First-principles data

GaPSr(1 1 0) slab (Pnma), film thickness 7.7 Å by HSE (remark: doubtful: it includes the strain energy of another functional's geometry) => γ_surf 0.8 J/m^2
CMoW(10-10) slab (P-3m1), film thickness 10.5 Å by HSE (remark: doubtful: it includes the strain energy of another functional's geometry) => γ_surf 3.3 J/m^2
In6Sn7(10-11) slab (R-3m), film thickness 10.9 Å by r²SCAN (remark: doubtful: it includes the strain energy of another functional's geometry) => γ_surf 0.2 J/m^2
BaGa2Ni(11-20) slab (R-3m), film thickness 10.4 Å by r2SCAN+SOC => γ_surf 0.8 J/m^2
Al3As5B2(1 0 0) slab (I-4m2), film thickness 5.6 Å by GGA-PBEsol => γ_surf 0.9 J/m^2
BiOS(1 0 0) slab (I4/mmm), film thickness 5.9 Å by DFT-LDA (remark: doubtful: it includes the strain energy of another functional's geometry) => γ_surf 0.9 J/m^2
CaLa4Zn5(1 1 0) slab (P4/mmm), film thickness 7.8 Å by GGA-PBEsol => γ_surf 0.9 J/m^2
Th2N2S (P-3m1), (11-20) surface, 15.9 Å film by CHGNet 0.3.0 (machine-learned potential) => γ_surf 0.7 J/m^2
F6Mn2Sr(10-11) slab (P-31m), film thickness 3.5 Å by GGA-PBEsol => γ_surf 0.4 J/m^2
Pd4Au (Immm), (001) surface, 13.9 Å film by EAM (force field) => γ_surf 1.8 J/m^2
CaPPt(1 1 0) slab (Pmc2_1), film thickness 11.5 Å by DFT-LDA (remark: doubtful: it includes the strain energy of another functional's geometry) => γ_surf 1.4 J/m^2
BaBe2N2(1 0 1) slab (I4/mcm), film thickness 4.7 Å by r2SCAN+rVV10 (remark: doubtful: it includes the strain energy of another functional's geometry) => γ_surf 1.0 J/m^2